Computed values

Formula	Space group	Functional	Remark	net magnetic moment μ [μB/atom]
MgCdAs4	Pc	DFT (r2SCAN)	-	0.00
Co<sub>5</sub>Hf	F-43m, no. 216	DFT (r2SCAN)	-	1.29
GaTe	R3m, no. 160	r²SCAN+rVV10	-	0.00
Ce<sub>4</sub>O<sub>9</sub>Pd	Fmmm, no. 69	DFT (r2SCAN)	-	0.00
Cu<sub>3</sub>Li<sub>3</sub>Ni<sub>6</sub>Si<sub>4</sub>	F-43m, no. 216	DFT (r2SCAN)	-	0.00
AlCo<sub>5</sub>Ti<sub>2</sub>	I4<sub>1</sub>/amd, no. 141	DFT (r2SCAN)	-	0.82
PrCu16Zn7AlGe7S32	Cm	B3LYP	4f moments left out	0.00
RuSb<sub>2</sub>Zr<sub>2</sub>	R3m, no. 160	DFT (r2SCAN)	-	0.00